First-principles data

| crystal | space group | functional | theoretical band gap [eV] |
|---|---|---|---|
| BiThO2F3 | P21/m | hybrid DFT (HSE06) | 4.80 |
| UOs2B2 | I4/mmm | DFT (r2SCAN) | 0.00 |
| HfTi2N3Cl3 | Aea2 | hybrid DFT (HSE06) | 2.02 |
| calciborite (CaB2O4) | Pccn | an optimally tuned hybrid | 9.77 |